Q: What does r2SCAN meta-GGA give for Cs2NiP2 (space group Cmcm)?
A: The density ρ is 4.26 g/cm³, the ΔE vs. competing phases is -44 meV/atom and the cohesive energy is 3.15 eV atom⁻¹.

Q: What does r2SCAN meta-GGA give for NaN3 (space group P4/mbm)?
A: The electronic contribution to the dielectric constant is 2.52, the min. optical phonon freq. is -85 cm^-1 and the highest Γ-point phonon frequency including LO–TO splitting is 2218 cm^-1.
Measurements on NaN3 (R-3m) find an electronic permittivity of 2.2.

Task: estimate the r2SCAN+rVV10 result for β-LiAsSe2.
Answer: calculated Kane energy at the minimum direct band gap 1.15 eV and calculated absorption onset relative to the band gap 0.15 eV

Q: What does DFT (PBEsol) give for Ba2HgTe (space group Fm-3m)?
A: The calculated band gap is 0.0 eV.

Q: What does DFT (PBEsol) give for wolframite-type scandium tantalate (window: 700 1400)?
A: The frequency of the most intense Raman mode in the 700–1400 cm⁻¹ range is 816 cm^-1, the absolute Raman efficiency of the dominant line in the 700–1400 cm⁻¹ window is 139.9 10⁻⁹ per cm and steradian, the total Raman scattering efficiency in the 700–1400 cm⁻¹ range (excluding LO modes) is 139.9 10⁻⁹ per cm and steradian, the integrated intensity of the dominant Raman line in the 700 to 1400 cm⁻¹ window normalised to the sum over all lines above 50 cm⁻¹ (LO lines excluded) is 10 % and the highest Γ-point phonon frequency without LO–TO splitting is 816 cm^-1.

Task: estimate the a calculation of effective masses (r2SCAN on HSE06's structure, without spin-orbit coupling) result for Cd4BeS5 (space group I-4).
Answer: average effective mass of holes 1.01 m_0, conduction-band density of states effective mass 0.20 m_0, electron effective mass in the lightest direction 0.20 m_0, largest principal value of the conduction-band effective mass tensor 0.21 m_0, splitting between the lowest and next conduction bands at the conduction band minimum 2.96 eV and density of states effective mass of holes mdh 2.47 m_0

Task: estimate the at 0 K, the Pockels tensor result for CsGaSbBr7 (space group Pnma).
Answer: largest component of the clamped Pockels tensor 0.00 pm/V, constant-strain n³r normalised by the permittivity along the field for the most favourable direction 0.00 pm/V and highest clamped EO figure of merit n³r 0.00 pm/V

Q: What does r2SCAN meta-GGA give for LiSiBO4 (space group I-4)?
A: The density ρ is 2.77 g/cm³, the ΔE vs. competing phases is -8 meV/atom and the cohesive energy is 6.17 eV atom⁻¹.

Task: estimate the r2SCAN+rVV10 result for Pb3InS3Br (space group R3m).
Answer: E_f -0.7 eV atom⁻¹

Task: estimate the r2SCAN+rVV10 result for Ba2HfNbO6 (space group P4/mmm).
Answer: largest atomic magnetic moment 0.40 μB, saturation magnetic polarisation Js 0.08 T, abs((N_↑ − N_↓)/(N_↑ + N_↓)) at EF 51 % and ferromagnetic stabilization energy relative to the lowest competing magnetic order 25 meV per magnetic atom

Q: What does r2SCAN meta-GGA give for KZn4AsTe3 (space group P63mc)?
A: The cell volume per atom is 27 A^3/atom.

Task: estimate the r2SCAN meta-GGA result for NaTlBa2Te4 (space group I-42m).
Answer: density ρ 5.91 g/cm³, ΔE vs. competing phases 54 meV/atom and cohesive energy 3.34 eV atom⁻¹

Task: estimate the r2SCAN+rVV10 result for Tb4O3Cl6 (space group P-31m).
Answer: cell volume per atom 22 A^3/atom

Q: What does r2SCAN meta-GGA give for LiIr (space group P63/mmc)?
A: The density ρ is 12.47 g/cm³, the ΔE vs. competing phases is 23 meV/atom, the cohesive energy is 4.61 eV atom⁻¹ and the density of states at the Fermi level is 0.54 per eV per atom.

Task: estimate the HSE06 hybrid DFT result for NaPb2SbS4 (space group Fmm2).
Answer: calculated band gap 1.1 eV

Task: estimate the r2SCAN meta-GGA result for Sc2HfN (space group P63/mmc).
Answer: ρ(300 K) for 8 nm × 8 nm wire from r2SCAN 145.9 μΩ·cm